{"compound": "an isolated pair of neutral Ca and Zn atoms", "system": "lowest electronic state found", "method": "scalar-relativistic r2SCAN", "energy of the highest occupied orbital at an internuclear distance of 1.1 Å [eV]": -3.45, "energy of the highest occupied orbital at an internuclear distance of 1.2 Å [eV]": -3.37, "energy of the highest occupied orbital at an internuclear distance of 1.3 Å [eV]": -3.28, "energy of the highest occupied orbital at an internuclear distance of 1.4 Å [eV]": -3.17, "energy of the highest occupied orbital at an internuclear distance of 1.5 Å [eV]": -3.04, "energy of the highest occupied orbital at an internuclear distance of 1.6 Å [eV]": -2.91}
{"compound": "isolated neutral C–Kr diatomic system", "system": "lowest electronic state found", "method": "scalar-relativistic r2SCAN", "energy of the highest occupied orbital at an internuclear distance of 1.5 Å [eV]": -4.80, "energy of the highest occupied orbital at an internuclear distance of 1.6 Å [eV]": -4.90, "energy of the highest occupied orbital at an internuclear distance of 1.8 Å [eV]": -5.13, "energy of the highest occupied orbital at an internuclear distance of 2 Å [eV]": -5.38, "energy of the highest occupied orbital at an internuclear distance of 2.2 Å [eV]": -5.63, "energy of the highest occupied orbital at an internuclear distance of 2.4 Å [eV]": -5.85}
{"compound": "isolated neutral Fe–Se diatomic system", "system": "lowest electronic state found", "method": "scalar-relativistic r2SCAN", "energy of the highest occupied orbital at an internuclear distance of 0.6 Å [eV]": -4.41, "energy of the highest occupied orbital at an internuclear distance of 0.7 Å [eV]": -4.70, "energy of the highest occupied orbital at an internuclear distance of 0.8 Å [eV]": -5.15, "energy of the highest occupied orbital at an internuclear distance of 0.9 Å [eV]": -4.58, "energy of the highest occupied orbital at an internuclear distance of 1 Å [eV]": -4.72, "energy of the highest occupied orbital at an internuclear distance of 1.1 Å [eV]": -4.31}
{"compound": "isolated neutral P–Bi diatomic system", "system": "lowest electronic state found", "method": "scalar-relativistic r2SCAN", "energy of the highest occupied orbital at an internuclear distance of 0.3 Å [eV]": -2.06, "energy of the highest occupied orbital at an internuclear distance of 0.35 Å [eV]": -2.09, "energy of the highest occupied orbital at an internuclear distance of 0.4 Å [eV]": -1.88, "energy of the highest occupied orbital at an internuclear distance of 0.45 Å [eV]": -2.59, "energy of the highest occupied orbital at an internuclear distance of 0.5 Å [eV]": -2.81, "energy of the highest occupied orbital at an internuclear distance of 0.6 Å [eV]": -2.83}
{"compound": "isolated neutral He–Ag diatomic system", "system": "lowest electronic state found", "method": "scalar-relativistic r2SCAN", "energy of the highest occupied orbital at an internuclear distance of 0.3 Å [eV]": -3.32, "energy of the highest occupied orbital at an internuclear distance of 0.35 Å [eV]": -3.37, "energy of the highest occupied orbital at an internuclear distance of 0.4 Å [eV]": -3.41, "energy of the highest occupied orbital at an internuclear distance of 0.45 Å [eV]": -3.44, "energy of the highest occupied orbital at an internuclear distance of 0.5 Å [eV]": -3.46, "energy of the highest occupied orbital at an internuclear distance of 0.6 Å [eV]": -3.52}
{"compound": "isolated neutral N–Rb diatomic system", "system": "lowest electronic state found", "method": "scalar-relativistic r2SCAN", "energy of the highest occupied orbital at an internuclear distance of 0.15 Å [eV]": -4.11, "energy of the highest occupied orbital at an internuclear distance of 0.2 Å [eV]": -4.06, "energy of the highest occupied orbital at an internuclear distance of 0.25 Å [eV]": -3.89, "energy of the highest occupied orbital at an internuclear distance of 0.3 Å [eV]": -4.68, "energy of the highest occupied orbital at an internuclear distance of 0.35 Å [eV]": -4.40, "energy of the highest occupied orbital at an internuclear distance of 0.4 Å [eV]": -4.09}
{"compound": "isolated system of two neutral lithium atoms", "system": "lowest electronic state found", "method": "scalar-relativistic r2SCAN", "energy of the highest occupied orbital at an internuclear distance of 0.6 Å [eV]": -4.03, "energy of the highest occupied orbital at an internuclear distance of 0.7 Å [eV]": -3.96, "energy of the highest occupied orbital at an internuclear distance of 0.8 Å [eV]": -3.88, "energy of the highest occupied orbital at an internuclear distance of 0.9 Å [eV]": -3.79, "energy of the highest occupied orbital at an internuclear distance of 1 Å [eV]": -3.69, "energy of the highest occupied orbital at an internuclear distance of 1.1 Å [eV]": -3.57}
{"compound": "isolated neutral Na–W diatomic system", "system": "lowest electronic state found", "method": "scalar-relativistic r2SCAN", "energy of the highest occupied orbital at an internuclear distance of 0.6 Å [eV]": -4.33, "energy of the highest occupied orbital at an internuclear distance of 0.7 Å [eV]": -3.96, "energy of the highest occupied orbital at an internuclear distance of 0.8 Å [eV]": -3.54, "energy of the highest occupied orbital at an internuclear distance of 0.9 Å [eV]": -3.42, "energy of the highest occupied orbital at an internuclear distance of 1 Å [eV]": -2.55, "energy of the highest occupied orbital at an internuclear distance of 1.1 Å [eV]": -3.13}
{"compound": "isolated neutral Kr–Re diatomic system", "system": "lowest electronic state found", "method": "scalar-relativistic r2SCAN", "energy of the highest occupied orbital at an internuclear distance of 0.8 Å [eV]": -4.68, "energy of the highest occupied orbital at an internuclear distance of 0.9 Å [eV]": -4.63, "energy of the highest occupied orbital at an internuclear distance of 1 Å [eV]": -5.06, "energy of the highest occupied orbital at an internuclear distance of 1.1 Å [eV]": -4.31, "energy of the highest occupied orbital at an internuclear distance of 1.2 Å [eV]": -4.14, "energy of the highest occupied orbital at an internuclear distance of 1.3 Å [eV]": -4.13}
{"compound": "isolated neutral V–Zr diatomic system", "system": "lowest electronic state found", "method": "scalar-relativistic r2SCAN", "energy of the highest occupied orbital at an internuclear distance of 0.6 Å [eV]": -3.10, "energy of the highest occupied orbital at an internuclear distance of 0.7 Å [eV]": -2.96, "energy of the highest occupied orbital at an internuclear distance of 0.8 Å [eV]": -3.00, "energy of the highest occupied orbital at an internuclear distance of 0.9 Å [eV]": -4.68, "energy of the highest occupied orbital at an internuclear distance of 1 Å [eV]": -4.74, "energy of the highest occupied orbital at an internuclear distance of 1.1 Å [eV]": -4.33}
{"compound": "isolated neutral Ar–Cr diatomic system", "system": "lowest electronic state found", "method": "scalar-relativistic r2SCAN", "energy of the highest occupied orbital at an internuclear distance of 1.1 Å [eV]": -4.68, "energy of the highest occupied orbital at an internuclear distance of 1.2 Å [eV]": -4.53, "energy of the highest occupied orbital at an internuclear distance of 1.3 Å [eV]": -4.17, "energy of the highest occupied orbital at an internuclear distance of 1.4 Å [eV]": -3.84, "energy of the highest occupied orbital at an internuclear distance of 1.5 Å [eV]": -3.60, "energy of the highest occupied orbital at an internuclear distance of 1.6 Å [eV]": -3.46}
{"compound": "isolated neutral Ga–Nb diatomic system", "system": "lowest electronic state found", "method": "scalar-relativistic r2SCAN", "energy of the highest occupied orbital at an internuclear distance of 0.3 Å [eV]": -3.02, "energy of the highest occupied orbital at an internuclear distance of 0.35 Å [eV]": -2.57, "energy of the highest occupied orbital at an internuclear distance of 0.4 Å [eV]": -3.53, "energy of the highest occupied orbital at an internuclear distance of 0.45 Å [eV]": -4.22, "energy of the highest occupied orbital at an internuclear distance of 0.5 Å [eV]": -4.51, "energy of the highest occupied orbital at an internuclear distance of 0.6 Å [eV]": -3.76}
{"compound": "isolated neutral Rh–Re diatomic system", "system": "lowest electronic state found", "method": "scalar-relativistic r2SCAN", "energy of the highest occupied orbital at an internuclear distance of 0.4 Å [eV]": -4.32, "energy of the highest occupied orbital at an internuclear distance of 0.45 Å [eV]": -3.95, "energy of the highest occupied orbital at an internuclear distance of 0.5 Å [eV]": -3.34, "energy of the highest occupied orbital at an internuclear distance of 0.6 Å [eV]": -4.19, "energy of the highest occupied orbital at an internuclear distance of 0.7 Å [eV]": -4.65, "energy of the highest occupied orbital at an internuclear distance of 0.8 Å [eV]": -4.46}
{"compound": "isolated neutral S–Cu diatomic system", "system": "lowest electronic state found", "method": "scalar-relativistic r2SCAN", "energy of the highest occupied orbital at an internuclear distance of 1.1 Å [eV]": -6.31, "energy of the highest occupied orbital at an internuclear distance of 1.2 Å [eV]": -6.03, "energy of the highest occupied orbital at an internuclear distance of 1.3 Å [eV]": -5.82, "energy of the highest occupied orbital at an internuclear distance of 1.4 Å [eV]": -5.68, "energy of the highest occupied orbital at an internuclear distance of 1.5 Å [eV]": -5.58, "energy of the highest occupied orbital at an internuclear distance of 1.6 Å [eV]": -5.51}
{"compound": "an isolated pair of neutral Sc and Ir atoms", "system": "lowest electronic state found", "method": "scalar-relativistic r2SCAN", "energy of the highest occupied orbital at an internuclear distance of 0.3 Å [eV]": -4.15, "energy of the highest occupied orbital at an internuclear distance of 0.35 Å [eV]": -4.91, "energy of the highest occupied orbital at an internuclear distance of 0.4 Å [eV]": -4.69, "energy of the highest occupied orbital at an internuclear distance of 0.45 Å [eV]": -2.55, "energy of the highest occupied orbital at an internuclear distance of 0.5 Å [eV]": -2.30, "energy of the highest occupied orbital at an internuclear distance of 0.6 Å [eV]": -2.83}
{"compound": "isolated neutral Re–Pt diatomic system", "system": "lowest electronic state found", "method": "scalar-relativistic r2SCAN", "energy of the highest occupied orbital at an internuclear distance of 1.6 Å [eV]": -4.25, "energy of the highest occupied orbital at an internuclear distance of 1.8 Å [eV]": -4.16, "energy of the highest occupied orbital at an internuclear distance of 2 Å [eV]": -4.66, "energy of the highest occupied orbital at an internuclear distance of 2.2 Å [eV]": -5.03}
{"compound": "an isolated pair of neutral Ne and Pd atoms", "system": "lowest electronic state found", "method": "scalar-relativistic r2SCAN", "energy of the highest occupied orbital at an internuclear distance of 1.1 Å [eV]": -4.89, "energy of the highest occupied orbital at an internuclear distance of 1.2 Å [eV]": -4.81, "energy of the highest occupied orbital at an internuclear distance of 1.3 Å [eV]": -4.72, "energy of the highest occupied orbital at an internuclear distance of 1.4 Å [eV]": -4.62, "energy of the highest occupied orbital at an internuclear distance of 1.5 Å [eV]": -4.50, "energy of the highest occupied orbital at an internuclear distance of 1.6 Å [eV]": -4.38}
{"compound": "an isolated pair of neutral Mn and Fe atoms", "system": "lowest electronic state found", "method": "scalar-relativistic r2SCAN", "energy of the highest occupied orbital at an internuclear distance of 1.8 Å [eV]": -3.39, "energy of the highest occupied orbital at an internuclear distance of 2 Å [eV]": -4.07, "energy of the highest occupied orbital at an internuclear distance of 2.2 Å [eV]": -4.21}
{"compound": "an isolated pair of neutral S and Mo atoms", "system": "lowest electronic state found", "method": "scalar-relativistic r2SCAN", "energy of the highest occupied orbital at an internuclear distance of 1.8 Å [eV]": -3.87, "energy of the highest occupied orbital at an internuclear distance of 2 Å [eV]": -4.29}
{"compound": "an isolated pair of neutral As and Pt atoms", "system": "lowest electronic state found", "method": "scalar-relativistic r2SCAN", "energy of the highest occupied orbital at an internuclear distance of 1.4 Å [eV]": -4.35, "energy of the highest occupied orbital at an internuclear distance of 1.5 Å [eV]": -4.36, "energy of the highest occupied orbital at an internuclear distance of 1.6 Å [eV]": -4.43, "energy of the highest occupied orbital at an internuclear distance of 1.8 Å [eV]": -4.65, "energy of the highest occupied orbital at an internuclear distance of 2 Å [eV]": -4.92}
{"compound": "isolated neutral K–La diatomic system", "system": "lowest electronic state found", "method": "scalar-relativistic r2SCAN", "energy of the highest occupied orbital at an internuclear distance of 0.6 Å [eV]": -2.75, "energy of the highest occupied orbital at an internuclear distance of 0.7 Å [eV]": -4.08, "energy of the highest occupied orbital at an internuclear distance of 0.8 Å [eV]": -3.94, "energy of the highest occupied orbital at an internuclear distance of 0.9 Å [eV]": -3.57, "energy of the highest occupied orbital at an internuclear distance of 1 Å [eV]": -2.69, "energy of the highest occupied orbital at an internuclear distance of 1.1 Å [eV]": -2.88}
{"compound": "an isolated pair of neutral Fe and Ru atoms", "system": "lowest electronic state found", "method": "scalar-relativistic r2SCAN", "energy of the highest occupied orbital at an internuclear distance of 2 Å [eV]": -4.24}
{"compound": "isolated neutral Rh–Hf diatomic system", "system": "lowest electronic state found", "method": "scalar-relativistic r2SCAN", "energy of the highest occupied orbital at an internuclear distance of 0.35 Å [eV]": -3.97, "energy of the highest occupied orbital at an internuclear distance of 0.4 Å [eV]": -2.51, "energy of the highest occupied orbital at an internuclear distance of 0.45 Å [eV]": -3.25, "energy of the highest occupied orbital at an internuclear distance of 0.5 Å [eV]": -3.35, "energy of the highest occupied orbital at an internuclear distance of 0.6 Å [eV]": -3.25, "energy of the highest occupied orbital at an internuclear distance of 0.7 Å [eV]": -3.70}
{"compound": "isolated neutral Cl–La diatomic system", "system": "lowest electronic state found", "method": "scalar-relativistic r2SCAN", "energy of the highest occupied orbital at an internuclear distance of 2 Å [eV]": -2.62, "energy of the highest occupied orbital at an internuclear distance of 2.2 Å [eV]": -2.88}